NiPtO4 (space group P-3m1), -3% uniaxial strain along [0001] by SCAN0 => theoretical lowest direct bandgap 2.513 eV
monoclinic BiMn2Na3O6 (space group C2), ε_biax = +2.25% in the (001) plane, all other strains zero by HSE06 => theoretical lowest direct bandgap 2.408 eV, largest on-site spin moment 3.773 μ_B
monoclinic Al6PAs2Sb3 (space group Cm) by GW (G0W0 from r²SCAN) => theoretical lowest direct bandgap 1.592 eV
tetragonal ScYOS2 (space group P4/nmm) by MS0 => theoretical lowest direct bandgap 0.359 eV
tetragonal SnAl4SiTe2 (space group I-4), ε_biax = +2% in the (001) plane, all other strains zero by SOGGA11-X => theoretical lowest direct bandgap 3.140 eV
β-GaS (space group P63/mmc), -0.75% uniaxial strain along [11-20] by r²SCAN0 => theoretical lowest direct bandgap 3.854 eV; vs observed: unstrained GaS (P63/mmc): smallest direct gap 2.83 eV (single crystal, 298 K, E0 reflection peak at zone centre, possibly excitonic, same for both polarizations)
scheelite WCaO4, uniaxial strain ε = +3% along [001] by evGW0@r²SCAN => theoretical lowest direct bandgap 6.699 eV
orthorhombic OF2 (space group Pnma), under 6 GPa pressure by HSE06+D3(BJ) => theoretical lowest direct bandgap 5.068 eV
monoclinic AlGa2PS3 (space group Cm) by evGW@r²SCAN => theoretical lowest direct bandgap 3.016 eV
trigonal GaInTe2 (space group P3m1) by PBEsol+D3(BJ) => theoretical lowest direct bandgap 0.234 eV
monoclinic Pb2S3 (space group P2_1/c), under 2 GPa pressure by r2SCAN => theoretical lowest direct bandgap 1.522 eV
triclinic C8H6Br4 (space group P-1), under 6 GPa pressure by HSE06+D3 => theoretical lowest direct bandgap 3.991 eV